Calculated properties

According to r2SCAN+rVV10, an inhibitor layer of 1-hexyne (bound by BuCCH → C6H9* + ½ H2) on clean (110) surface of molybdenum (inhibitor coverage 0.7 nm⁻² (molecules), 1.54 nm² cell) has a fraction of the surface covered by the molecules' van der Waals spheres of 0.23, a diameter of the widest opening of 8.9 Å and a mean height of the molecules' top atoms above the surface of 4.9 Å.
According to r2SCAN+rVV10, an inhibitor layer of octylphosphonic acid (bound by OctPO3H2 + OH* → PC8H18O3* + H2O) on amorphous SiO<sub>2</sub> with 4.1 OH/nm² (inhibitor coverage 0.7 nm⁻² (molecules), 1.45 nm² cell) (remark: one patch of a glass that a learned potential made; the slab has a lower form) has a fraction of the surface covered by the molecules' van der Waals spheres of 0.42, a diameter of the widest opening of 6.7 Å and a mean height of the molecules' top atoms above the surface of 3.4 Å.
According to r2SCAN+rVV10, an inhibitor layer of butylphosphonic acid (bound by BuPO3H2 → BuPO3H2*) on TiN(111), with a full layer of O in the places of the next N, and H on one O in three (1.62 nm² cell, 0.6 molecules per nm²) has a fraction of the surface covered by the molecules' van der Waals spheres of 0.25, a diameter of the widest opening of 8.9 Å and a mean height of the molecules' top atoms above the surface of 4.7 Å.
According to r2SCAN+rVV10, an inhibitor layer of ethanethiol (bound by EtSH → C2H5S* + ½ H2) on clean (110) surface of tungsten (inhibitor coverage 0.7 nm⁻² (molecules), 1.48 nm² cell) has a fraction of the surface covered by the molecules' van der Waals spheres of 0.13, a diameter of the widest opening of 10.1 Å and a mean height of the molecules' top atoms above the surface of 5.0 Å.
According to r2SCAN+rVV10, an inhibitor layer of 1,2-ethanedithiol (bound by ethanedithiol + OH* → C2H5S2* + H2O) on amorphous Al<sub>2</sub>O<sub>3</sub> with 7.2 OH/nm² (inhibitor coverage 0.9 nm⁻² (molecules), 1.11 nm² cell) (remark: one patch of a glass that a learned potential made; the slab has a lower form) has a fraction of the surface covered by the molecules' van der Waals spheres of 0.28, a diameter of the widest opening of 7.8 Å and a mean height of the molecules' top atoms above the surface of 2.9 Å.
At the r2SCAN+rVV10 level, an inhibitor layer of trimethoxy(propyl)silane (bound by Si(nPr)(OMe)3 + H* → SiC5H13O2* + CH4O) on model native oxide of W: a-WO<sub>3</sub>, 4.1 OH nm⁻² (inhibitor coverage 0.7 nm⁻² (molecules), 1.46 nm² cell) (remark: one patch of a glass that a learned potential made) shows a fraction of the surface covered by the molecules' van der Waals spheres of 0.31, a diameter of the widest opening of 7.2 Å and a mean height of the molecules' top atoms above the surface of 3.9 Å.
At the r2SCAN+rVV10 level, an inhibitor layer of hexanethiol (bound by HexSH + OH* → C6H13S* + H2O) on amorphous HfO2 with 6.7 OH per nm² (1.19 nm² cell, 0.8 molecules per nm²) (remark: one patch of a glass that a learned potential made) shows a fraction of the surface covered by the molecules' van der Waals spheres of 0.36, a diameter of the widest opening of 6.5 Å and a mean height of the molecules' top atoms above the surface of 2.8 Å.
According to r2SCAN+rVV10, an inhibitor layer of (dimethylamino)trimethylsilane (bound by SiMe3(NMe2) + H* → SiC3H9* + C2H7N) on disordered RuO2 layer on Ru(0001), with 3.8 OH per nm² (a model of ruthenium's native oxide) (1.57 nm² cell, 0.6 molecules per nm²) (remark: one patch of a glass that a learned potential made) has a fraction of the surface covered by the molecules' van der Waals spheres of 0.19, a diameter of the widest opening of 9.6 Å and a mean height of the molecules' top atoms above the surface of 3.3 Å.